DFT results

## Ti2NbAl5 (I4/mmm)
r2SCAN results
calculated VBM–CBM gap: 0.0 eV

## Pb3(B3O7)(NO3) (Pnma)
HSE06 results
calculated VBM–CBM gap: 4.5 eV

## C$_{21}$H$_{18}$Si (P$\bar{1}$, #2)
HSE06 results
calculated VBM–CBM gap: 5.0 eV

## Sc$_{3}$Fe$_{2}$B$_{2}$N$_{3}$ (I4/mmm, #139)
r2SCAN results
calculated VBM–CBM gap: 0.0 eV

## CsNa2Fe3(P2O7)2Cl (C2/c)
r2SCAN+U results
calculated VBM–CBM gap: 3.6 eV

## Cd$_{2}$OsC$_{6}$N$_{6}$ (P$\bar{3}$1m, #162)
HSE06 results
calculated VBM–CBM gap: 3.7 eV

## NbSe$_{2}$Cl$_{2}$ (P$\bar{1}$, #2)
HSE06 results
calculated VBM–CBM gap: 1.9 eV

## LaY2SnC (P4/mmm)
r2SCAN results
calculated VBM–CBM gap: 0.0 eV